Calculated properties

Formula	Space group	Case	Method	Remark	Isotropic ¹⁴N hyperfine coupling a [MHz]	Axial ¹⁴N hyperfine coupling b (A∥ = a + 2b) [MHz]	Quadrupole coupling eQVzz/h of ¹⁴N [MHz]	Net spin on the atom (in its Voronoi cell) [electrons]
beta-Si3N4	#176	P_Si-P_Si, charge -1, spin 1/2, about C1 symmetry, nucleus: N with 2 Si at 1.73 Å and 1 P at 1.76 Å, 1.76 Å from the atom with the most spin	PBEsol on HSE06 geometries	this charge is never the stable one	-0.41	2.43	-2.65	0.057